formula; space group; case; functional; result
A-type Gd2O3; -; biaxially strained by +2% in the (0001) plane, cell otherwise fixed; HSE06 hybrid DFT; highest spin magnetic moment among all atomic sites 6.847 Bohr magnetons
AlB2-type TaB2; P6/mmm; -; vdW-DF-cx; "mean density of states in a window of roughly ±0.2 eV centred on E_F 0.331 states/eV per atom; Fermi velocity averaged over the Fermi surface 8.759 10⁵ m/s"